## InTiNbO6 (indium titanium niobium oxide) (P4_2)
evGW0 from r2SCAN results
minimum vertical QP gap in eigenvalue-only self-consistent GW with fixed W (evGW0): 4.29 eV

## Li2MgSnTe4 (lithium magnesium tin telluride) (I-42m)
evGW0 from r2SCAN results
minimum vertical QP gap in eigenvalue-only self-consistent GW with fixed W (evGW0): 2.53 eV

## Rb4AuCl3 (P4/mmm)
evGW0 from PBE results
minimum vertical QP gap in eigenvalue-only self-consistent GW with fixed W (evGW0): 4.61 eV

## KGeAs (R3m)
evGW0 from PBE results
minimum vertical QP gap in eigenvalue-only self-consistent GW with fixed W (evGW0): 0.96 eV